Computed values

PET-OMAD-S (machine-learned potential) run on TiGeSi (Fdd2, No. 43), aluminum atom occupying a silicon lattice site, 1 of 12 replaced finished: substitutional energy = 0.35 eV
DFT (PBE) run on Ti4C3N (R-3m), S substituting for N, 1 in 4 finished: substitutional energy = 2.06 eV
MACE-MPA-0 (machine-learned potential) run on GeS, bromine atom occupying a sulfur lattice site in a sheet, 1 of 16 replaced finished: substitutional energy = 0.24 eV
optB88-vdW run on Sn2GeSi (R3m, No. 160), bismuth atom occupying a tin lattice site (next to 1 Ge and 3 Si), 1 of 14 replaced (remark: doubtful: it includes the strain energy of another functional's geometry) finished: substitutional energy = 0.59 eV
PW91 run on Ge7Si3 (Cm), Sb substituting for Si (next to 3 Ge and 1 Si), 1 in 9 (remark: doubtful: it includes the strain energy of another functional's geometry) finished: substitutional energy = 0.89 eV
PET-OMAD-S (machine-learned potential) run on HgZn2S3 (P3m1, No. 156), selenium atom occupying a sulfur lattice site (site 5 of 6), 1 of 18 replaced finished: substitutional energy = 0.26 eV
PET-MAD-S 1.6 (machine-learned potential) run on NbWSe4 (P-6m2, No. 187), chlorine atom occupying a selenium lattice site (next to 3 Nb), 1 of 16 replaced (remark: doubtful: it includes the strain energy of another functional's geometry) finished: substitutional energy = -1.02 eV
WC run on Zn3Al2S6 (R3), As substituting for S (site 3 of 4), 1 in 18 (remark: doubtful: it includes the strain energy of another functional's geometry) finished: substitutional energy = 2.56 eV
r2SCAN meta-GGA run on GaAlN2 (P3m1, No. 156), germanium atom occupying a nitrogen lattice site (site 6 of 6), 1 of 24 replaced finished: substitutional energy = 6.89 eV
PBE+D3(BJ) run on orthorhombic SiS2, phosphorus atom occupying a sulfur lattice site, 1 of 24 replaced finished: substitutional energy = 2.25 eV
DFT (PBE) run on Ga2AlN2P (Cm, No. 8), tin atom occupying a phosphorus lattice site (site 1 of 2), 1 of 6 replaced (remark: doubtful) finished: substitutional energy = 2.79 eV
MACE-MPA-0 (machine-learned potential) run on Zn3InGaO6 (R3m, No. 160), cadmium atom occupying an indium lattice site, 1 of 4 replaced finished: substitutional energy = 2.09 eV
DFT (PBE) run on Co3InSnS2 (R-3m, No. 166), antimony atom occupying a tin lattice site, 1 of 4 replaced (remark: doubtful: it includes the strain energy of another functional's geometry) finished: substitutional energy = 0.43 eV
PET-OMat-S (machine-learned potential) run on CdZnSeTe (R3m, No. 160), indium atom occupying a zinc lattice site, 1 of 7 replaced finished: substitutional energy = 0.65 eV
PET-OMat-S (machine-learned potential) run on Mo3InTe3 (P6_3/m, No. 176), zinc atom occupying an indium lattice site, 1 of 4 replaced finished: substitutional energy = 0.89 eV
PET-OMat-S (machine-learned potential) run on tetragonal YOCl, strontium atom occupying an yttrium lattice site, 1 of 8 replaced finished: substitutional energy = 2.48 eV
PBE+D3(BJ) run on In2GaP2As (P3m1, No. 156), mercury atom occupying an indium lattice site (site 4 of 4), 1 of 12 replaced (remark: doubtful: it includes the strain energy of another functional's geometry) finished: substitutional energy = 1.34 eV
DFT (PBEsol) run on TaBGe2 (P3m1, No. 156), phosphorus atom occupying a germanium lattice site (7-fold site), 1 of 18 replaced finished: substitutional energy = -0.15 eV
DFT (PBE) run on Ta2NbAl9 (Fmmm, No. 69), hafnium atom occupying a tantalum lattice site, 1 of 6 replaced finished: substitutional energy = -0.18 eV
PET-OMat-S (machine-learned potential) run on Li2PNO2 (Cmc2_1, No. 36), germanium atom occupying a phosphorus lattice site, 1 of 6 replaced finished: substitutional energy = 3.78 eV
r2SCAN+D4 run on Ga3AlN2P2 (Cm, No. 8), sulfur atom occupying a nitrogen lattice site (next to 4 Ga), 1 of 8 replaced (remark: doubtful: it includes the strain energy of another functional's geometry) finished: substitutional energy = 0.06 eV
PET-MAD-S 1.6+D3(BJ) (machine-learned potential) run on NbP (I41md), Hf substituting for Nb, 1 in 18 finished: substitutional energy = -0.55 eV
MACE-MPA-0 (machine-learned potential) run on LuTaO4 (P2/c, No. 13), niobium atom occupying a tantalum lattice site, 1 of 4 replaced finished: substitutional energy = 1.07 eV
r2SCAN meta-GGA run on Ge3Si3N8 (R3, No. 146), carbon atom occupying a nitrogen lattice site (next to 3 Si), 1 of 16 replaced finished: substitutional energy = 2.78 eV